According to r²SCAN with HSE06 band edges, Li on Zn's site in ZrCuSiAs-type LaZnAsO (space group P4/nmm) has a transition level above valence band (0/-1) of 0.01 eV and a transition level below conduction band (0/-1) of 1.29 eV.
At the DD-RSH-CAM level, a Sb monovacancy (V_{Sb}) in BiSnSbO6 (space group P312, no. 149) (remark: further charges may be stable) shows a transition level above valence band (0/-1) of 0.99 eV, a transition level below conduction band (0/-1) of 3.22 eV, a transition level above valence band (-1/-2) of 1.41 eV, a transition level below conduction band (-1/-2) of 2.80 eV, a transition level above valence band (-2/-5) of 1.90 eV and a transition level below conduction band (-2/-5) of 2.31 eV.
According to HSE06, Y-site Zr (Zr_{Y}) in YScSe3 (yttrium scandium selenide) (space group C2/m, no. 12) has a transition level above valence band (+1/0) of 1.43 eV and a transition level below conduction band (+1/0) of 0.01 eV.
According to r²SCAN, a substitutional As impurity paired with a substitutional Sn impurity (As_{C}–Sn_{C}) in cubic diamond (C) (remark: As_C–Sn_C(+1) may not be converged; As_C–Sn_C(0) may not be converged) has a transition level above valence band (+1/0) of 3.89 eV.
At the HSE06 level, H at an interstitial site (H_{i}) in MgZn2O3 (magnesium zinc oxide) (space group Imm2, no. 44) shows a transition level above valence band (+1/0) of 3.14 eV and a transition level below conduction band (+1/0) of 0.06 eV.
At the HSE06 level, P on Sn's site in MgSnP2 (space group I-42d) (remark: further charges may be stable) shows a transition level above valence band (+1/0) of 1.78 eV, a transition level below conduction band (+1/0) of 0.32 eV, a transition level above valence band (0/-1) of 2.05 eV and a transition level below conduction band (0/-1) of 0.05 eV.
At the HSE06 level, a Sr monovacancy (V_{Sr}) in SrMgZnF6 (strontium magnesium zinc fluoride) (space group P-31c, no. 163) (remark: further charges may be stable) shows a transition level above valence band (-1/-2) of 1.07 eV and a transition level below conduction band (-1/-2) of 6.79 eV.
According to HSE06, an O interstitial (O_{i}) in MgGa4O7 (magnesium gallium oxide) (space group C2/c, no. 15) has a transition level above valence band (-1/-2) of 3.07 eV and a transition level below conduction band (-1/-2) of 1.43 eV.
According to DD-RSH-CAM, S vacancy in WMoS4 (space group Cmm2) (site 4e at 0 0.12 0.33) has a transition level above valence band (0/-1) of 0.82 eV and a transition level below conduction band (0/-1) of 0.75 eV.
At the r²SCAN with HSE06 band edges level, Fe on Sn's site in Ti2SnO6 (space group P-31m) (remark: further charges may be stable) shows a transition level above valence band (+4/-1) of 0.93 eV, a transition level below conduction band (+4/-1) of 2.54 eV, a transition level above valence band (-1/-2) of 2.79 eV and a transition level below conduction band (-1/-2) of 0.68 eV.
At the HSE06 level, a Si antisite on the C site paired with a C interstitial (Si_{C}–C_{i}) in 4H-SiC (remark: Si_C–C_i(+4) has rearranged away from the named sites; Si_C–C_i(+4) may not be converged; Si_C–C_i(+2) has rearranged away from the named sites) shows a transition level above valence band (+4/+2) of 1.17 eV and a transition level below conduction band (+4/+2) of 1.97 eV.
According to HSE06, O-site N (N_{O}) in Ba6Sc2Al4O15 (barium scandium aluminum oxide) (space group P2/c, no. 13) (at (0, 0.72, 0.25) on a 2e lattice site) has a transition level above valence band (+3/+2) of 0.87 eV, a transition level below conduction band (+3/+2) of 4.50 eV, a transition level above valence band (+2/+1) of 1.96 eV, a transition level below conduction band (+2/+1) of 3.41 eV, a transition level above valence band (+1/0) of 2.01 eV and a transition level below conduction band (+1/0) of 3.36 eV.
At the r²SCAN+rVV10 with HSE06 band edges level, Zr on Y's site in Rb2YScTe4 (space group P2/m) shows a transition level above valence band (+1/0) of 1.19 eV, a transition level below conduction band (+1/0) of 0.57 eV, a transition level above valence band (0/-1) of 1.67 eV and a transition level below conduction band (0/-1) of 0.10 eV.
According to r²SCAN with HSE06 band edges, an Y antisite on the Ga site (Y_{Ga}) in Sr6Y2Ga4O15 (strontium yttrium gallium oxide) (space group C2, no. 5) (4c lattice site at (0.01, 0.51, 0.23) in reduced coordinates) has a transition level above valence band (+1/0) of 1.42 eV, a transition level below conduction band (+1/0) of 3.82 eV, a transition level above valence band (0/-2) of 4.65 eV and a transition level below conduction band (0/-2) of 0.58 eV.
At the r²SCAN+rVV10 with HSE06 band edges level, Se-site As (As_{Se}) in guanajuatite (Bi2Se3) (4c lattice site at (0.37, 0.25, 0.55) in reduced coordinates) shows a transition level above valence band (+3/+1) of 0.56 eV, a transition level below conduction band (+3/+1) of 0.97 eV, a transition level above valence band (+1/-1) of 0.76 eV and a transition level below conduction band (+1/-1) of 0.77 eV.
At the r²SCAN level, C on Si's site next to interstitial Na in alpha-quartz SiO2 (space group P3221) (remark: the host may rearrange around C_Si–Na_i(-1); the host may rearrange around C_Si–Na_i(-2); some electrons of C_Si–Na_i(-2) may be the host's own; C_Si–Na_i can rearrange into a lower defect) shows a transition level above valence band (-1/-2) of 6.24 eV.
At the HSE06 level, Ta vacancy in MgTa2Ir3Sb3 (space group Cc) (site 4a at 0.0 0.42 0.01) (remark: further charges may be stable) shows a transition level above valence band (-1/-2) of 0.67 eV, a transition level below conduction band (-1/-2) of 0.85 eV, a transition level above valence band (-2/-3) of 0.76 eV and a transition level below conduction band (-2/-3) of 0.76 eV.
According to HSE06, Al on Si's site next to P on Si's site in HfSiO4 (space group I41/amd) has a transition level above valence band (+1/0) of 0.41 eV and a transition level below conduction band (+1/0) of 6.83 eV.
At the r²SCAN+rVV10 with HSE06 band edges level, Te-site N (N_{Te}) in Cd3TeS2 (space group Fdd2, no. 43) (remark: further charges may be stable) shows a transition level above valence band (0/-1) of 0.21 eV and a transition level below conduction band (0/-1) of 1.47 eV.
According to HSE06, Sn on Bi's site in BiCdS2Br (space group C2/m) has a transition level above valence band (+1/-1) of 1.14 eV and a transition level below conduction band (+1/-1) of 1.44 eV.
At the HSE06 level, N-site B (B_{N}) in beta-Si3N4 (Wyckoff 2c, x = 1/3, y = 2/3, z = 0.25) shows a transition level above valence band (-1/-2) of 4.83 eV and a transition level below conduction band (-1/-2) of 0.94 eV.
According to r²SCAN with HSE06 band edges, Ge-site Al (Al_{Ge}) in CdGeAsP (space group I212121, no. 24) has a transition level above valence band (0/-1) of 0.02 eV and a transition level below conduction band (0/-1) of 1.03 eV.
According to r²SCAN with HSE06 band edges, Sb-site Sn (Sn_{Sb}) in half-Heusler TaRuSb has a transition level above valence band (0/-1) of 0.01 eV and a transition level below conduction band (0/-1) of 1.28 eV.
At the HSE06 level, Te vacancy in InGa2Te3 (space group C2/m) (site 4i at 0.47 0 0.68) (remark: further charges may be stable) shows a transition level above valence band (+2/0) of 0.14 eV, a transition level below conduction band (+2/0) of 1.48 eV, a transition level above valence band (0/-1) of 1.23 eV, a transition level below conduction band (0/-1) of 0.39 eV, a transition level above valence band (-1/-2) of 1.31 eV and a transition level below conduction band (-1/-2) of 0.30 eV.